First-principles data

PBEsol ΔSCF on r2SCAN+rVV10 geometries run on clean GaAs(110), surface Ga atom (bonded to 3 As, and to O of the adsorbate; 0.5 Å below the adsorbate-free surface's top heavy atom) beside reacted H2O2 (split into H2O (on Ga) and O (on As and Ga)), surface coverage 0.74 nm⁻² (remark: its lab check passed, but had no case like this; its calibration, in a metal, may not carry over; other products may be lower) finished: core-level Ga 2p3/2 binding energy (from the vacuum level of the adsorbate-free surface, calibrated to one measured line) = 1121.74 eV
HSE06 ΔSCF on r2SCAN+rVV10 geometries run on bare β-Ga2O3 (010) surface, surface Ga atom (bonded to 3 O, and to S of the adsorbate; level with the adsorbate-free surface's top heavy atom; one of 2 alike) beside reacted H2S (split into SH (on Ga) and H (on O)), surface coverage 0.73 nm⁻² (remark: its lab check passed, but had no case like this; the surface is metastable, as it has a lower form; its calibration, in a metal, may not carry over; other products may be lower) finished: core-level Ga 2p3/2 binding energy (from the vacuum level of the adsorbate-free surface, calibrated to one measured line) = 1123.12 eV
r2SCAN ΔSCF on r2SCAN+rVV10 geometries run on clean In0.5Ga0.5As(110), surface Ga atom (bonded to 3 As, and to S of the adsorbate; 0.6 Å below the adsorbate-free surface's top heavy atom) beside intact adsorbed H2S, surface coverage 0.69 nm⁻² (remark: its lab check passed, but had no case like this; the alloy is an ordered stand-in; its calibration, in a metal, may not carry over) finished: core-level Ga 2p3/2 binding energy (from the vacuum level of the adsorbate-free surface, calibrated to one measured line) = 1121.87 eV